Computed values

According to r2SCAN+rVV10, an antifluorite Rh₂P(100)/tetragonal BaTiO₃(100) stack (remark: this method failed a lab check: work of separation) has a separation work of 3.11 J/m^2.